First-principles data

CuCdAlS3 [C2221], (110) surface by HSE06, as a correction to r²SCAN+rVV10 => HSE06 ionization potential 5.83 eV, EA (HSE06, most stable surface) 3.35 eV
(001)-oriented SmMoO4Cl surface [C2/m, #12] by the study of adsorption in HSE06 (starting from r²SCAN's structures) => E_ads of CO (HSE06) -0.34 eV